DFT results

Compound & Symmetry & Functional & Result \\
\hline
Hg$_{2}$Be$_{2}$Se$_{3}$S & Pm & r2SCAN meta-GGA & avg. distance from S to its 2 NNs 2.107 Å; avg. distance from Se to its 2 NNs 2.275 Å \\
ZnPb$_{5}$S$_{3}$Se$_{3}$ & R3 & HSE06 hybrid DFT & theoretical bandgap energy 1.27 eV \\
Zn$_{2}$Pt$_{4}$HfMg & P4/mmm & r2SCAN meta-GGA & DOS within ~0.2 eV of E$_{F}$ 0.285 states/eV per atom \\
CdMgPt2Al & I-4m2 & HSE06 hybrid DFT & DOS within ~0.2 eV of E$_{F}$ 0.178 states/eV per atom \\